Simulation summary

With r²SCAN, we obtain for the a-PTaO5/WSe2 monolayer insulator-semiconductor interface (remark: a learned potential made the glass; this method failed its lab check) an insulator density of 4.313 g/cm³ and an insulator's optical permittivity of 2.860.
With r2SCAN+rVV10 with HSE06 band edges, we obtain for HfGeO4(001) (scheelite type) with a Co(0001) overlayer an electron barrier of 2.33 eV.
Calculations on I-42m Cu2CdGeSe4(001) on I-42d ZnGeAs2(100) with r2SCAN+rVV10 yield a work of separation of 1.09 J/m², a shortest distance across of 2.31 Å and an interface dipole of -0.31 eV.
Calculations on F-43m InAs(110) on R-3m RbDyS2(10-14) with r2SCAN+rVV10 yield a work of separation of 0.51 J/m², a shortest distance across of 2.65 Å and an interface dipole of 1.22 eV.
Calculations on the Al0.25Ga0.75P/GaP0.8125Sb0.1875 heterojunction grown on GaP0.875Sb0.125(001) with HSE06 + SOC yield an electron barrier from the first layer into the second of 0.173 eV, a hole barrier from the first layer into the second of -0.610 eV, a calculated first layer's gap of 2.074 eV and a calculated second layer's gap of 1.636 eV.
With r²SCAN, we obtain for O interstitial at the WSi2(110)/Si(001) interface (1.12×10¹⁴ per cm²) (remark: another sort of site lies lower; an idealized interface; this method failed its lab check) an energy relative to the main interface site (as an interstitial, in the interior of Si) of 0.68 eV, an energy relative to the main interface site (as an interstitial, in the interface) of 0.00 eV, an energy relative to the main interface site (as an interstitial, in the interior of WSi2) of 4.49 eV and an energy relative to the main interface site (in place of W, in the interior of WSi2) of 3.65 eV.
Calculations on Cr(110) on ZnTiO3(0001) (ilmenite structure) with r2SCAN+rVV10 with HSE06 band edges yield an electron barrier of 1.02 eV.
Calculations on orthorhombic CaZrO3(001)/cubic NiAl(110) with r2SCAN+rVV10 (remark: this method missed its lab check) yield a static permittivity of the film along the normal of 28.9.